Simulation summary

crystal & symmetry & case & theory & remark & result \\
\hline
CdZn$_3$S$_2$Se$_2$ & P3m1 & -1.2% biaxial strain in the (0001) plane & Stillinger-Weber (force field) & - & mean atomic volume 22.0 Å³ per atom \\
WMo3S4Te4 & Pm & - & r2SCAN+D3(BJ) & - & lattice constant a 6.028 Å; lattice parameter b 3.330 Å; unit-cell parameter c 13.01 Å; crystallographic density D$_x$ 7.089 g/cm³; avg. NN distance r$_{NN}$ 2.525 Å; lattice parameter β (conventional cell) 95.27 ° \\
ZrTiSi$_4$ & Amm2 & -0.5% biaxial strain in the (001) plane & GGA-PBEsol & - & calculated E$_{gap}$ 0.00 eV \\
LaYScAlO$_6$ & R3 & +1.6% biaxial strain in the (10-10) plane & GGA-PBE & doubtful & average electron effective mass 4.13 m_e \\